With r²SCAN, we obtain for Rb2Mo2O7 in Ama2 a Rb 4p orbital occupancy per atom of 6.0, a VBM-referenced center of mass of the occupied Rb 4p partial DOS of -8.08 eV, a Mo 4d orbital occupancy per atom of 3.4, a VBM-referenced center of mass of the occupied Mo 4d partial DOS of -3.29 eV, an O 2p orbital occupancy per atom of 4.8 and a VBM-referenced center of mass of the occupied O 2p partial DOS of -1.62 eV. Calculations on Ir6NiW5 in Immm, orthorhombic with r²SCAN yield a mean Bader basin volume V_Bader of W of 12.9 Å^3, a mean Bader basin volume V_Bader of Ni of 10.6 Å^3 and a mean Bader basin volume V_Bader of Ir of 16.5 Å^3. Calculations on GaRuV2 in F-43m, cubic with r²SCAN yield a mean Bader basin volume V_Bader of V of 10.9 Å^3, a mean Bader basin volume V_Bader of Ru of 19.3 Å^3 and a mean Bader basin volume V_Bader of Ga of 13.7 Å^3. With r²SCAN, we obtain for Au2Ba3 in R-3c, rhombohedral an unscreened plasma energy of the conduction electrons of 2.01 eV, a lowest bare plasma energy over all polarisations of 1.86 eV, a lowest plasmon energy of 3.15 eV, an above-plasmon transparency window width of 0.35 eV, a plasmonic figure of merit −ε′/ε″ at 633 nm of 1.2 and a solar-weighted absorptance of an optically thick sample of 41 %. Calculations on Pt6ZrHf in P4/mmm, tetragonal with r²SCAN yield a wavelength of the dip in reflectivity of 540 nm and a reflectance R(λ_dip) of 54 %. With r²SCAN, we obtain for PtZr4C2 in Cmcm, orthorhombic an average volume per atom of 16.5 Å^3/atom. Calculations on Rh5HfGe in P4/mmm, tetragonal with r²SCAN yield a total DOS at the Fermi energy calculated with SOC of 0.73 per eV per atom. Calculations on Ag2Au2Zn in Cmc21 with r²SCAN yield a ΔHf of -0.09 eV atom⁻¹. Calculations on AlZn2Pt in Pmmn, orthorhombic with r²SCAN yield a main component Vzz of the EFG tensor at Zn of -1.87 ×10²¹ V/m², an electric field gradient asymmetry η at the zinc nucleus of 0.09, a magnitude of the Zn quadrupole coupling constant of 5.51 MHz, a Zn NQR frequency ν_NQR (highest line) of 1.65 MHz, a main component Vzz of the EFG tensor at Al of 1.12 ×10²¹ V/m² and an electric field gradient asymmetry η at the aluminum nucleus of 0.08. With r²SCAN+rVV10, we obtain for TlICl in I4/mmm a nearest-neighbour spacing d(I–I) of 2.75 Å and a Tl–Cl nearest-neighbor distance of 3.04 Å. With r²SCAN+rVV10, we obtain for C6H4INS2 in P2_12_12_1, orthorhombic a theoretical Eg of 1.19 eV. Calculations on ZnMgF4 in Pnc2, orthorhombic with r²SCAN yield a bulk modulus K of 106 GPa. Calculations on Nb3OBr7 in P3m1, trigonal with r²SCAN+rVV10 yield an electron effective mass for density of states calculations of 5.6 m0, an electron effective density of states (Nc) at room temperature of 3.3e+20 cm^-3, an energy of the next conduction band above the lowest one of 0.91 eV, a valence-band hole effective mass of 6.2 m0, a hole density-of-states effective mass of 14 m0 and a VB effective density of states at room temperature of 1.3e+21 cm^-3. Calculations on MnC6N2H4Br2 in P2_1, monoclinic with r²SCAN+rVV10 yield a ΔHf of -0.17 eV atom⁻¹. Calculations on Fe24LiK6S26Cl in Pmm2, orthorhombic with r²SCAN yield a hole eff. mass (b direction) of 20 m0 and an a-axis hole mass mh,a of 31 m0. With r²SCAN+rVV10, we obtain for La2PbCl8 in C2/m, monoclinic a theoretical Eg^dir (with SOC) of 3.38 eV.